Computed values

Calculations on orthorhombic Cs₂CoO₄ (Pnma) with r2SCAN yield a formation enthalpy of -1.22 eV atom⁻¹.
With r2SCAN, we obtain for the (0001) hexagonal Ta₃Zn₂N₂ surface (P6₃/mmc) a surface energy σ of 1.07 J/m².
Calculations on the (110) monoclinic RuOsP₄ surface (P2/m) with r2SCAN+rVV10 yield a surface energy σ of 1.99 J/m².
Calculations on the (131) orthorhombic Co₄Ni₄PtAl surface (Cmmm) with r2SCAN yield a WF of 4.70 eV.
Calculations on tetragonal TiCuAl₂ (P4/mmm) with r2SCAN yield an elastic shear modulus of 83 GPa and a Young's modulus of 205 GPa.
With r2SCAN, we obtain for tetragonal PaP₂ (P4/nmm) a net spin moment of 0.00 μB per atom.
Calculations on Sc4Cr5MoO24 (P21212) with HSE06 yield a calculated energy gap of 3.83 eV.
Calculations on Mg2In2SeS4 (P-3m1) with r2SCAN+rVV10 yield an atomic volume of 22.9 Å³/atom.
With r2SCAN, we obtain for monoclinic MgSi₁₆O₃₂ (P2/m) an atomic volume of 16.9 Å³/atom.
Calculations on the (116) surface of HfTe (I41md) with r2SCAN+rVV10 yield a surface energy σ of 1.32 J/m².
With r2SCAN, we obtain for tetragonal CeNbO₄ (I4₁/amd) a ρ_calc of 5.10 g/cm3, an E_compound − E_competing phases of 81 meV atom⁻¹ and a cohesive energy (E_coh) of 6.93 eV atom⁻¹.
With r2SCAN, we obtain for the (110) monoclinic ordered Mg₀.₅Zn₀.₅SiN₂ surface (Pc) (remark: may be polar) a surface energy σ of 2.36 J/m².